First-principles data

band alignment (HSE06, as a correction to r²SCAN) predicts that the (110) surface of SrTh(BO3)2 [Pmc21] (against: GaN) (remark: about 1.0 eV more on a face of like energy) has a hole barrier height Φ_h from GaN (HSE06) of -0.48 eV and a HSE06 barrier min(Φ_e, Φ_h) for injection from GaN at the most stable surface of -0.48 eV.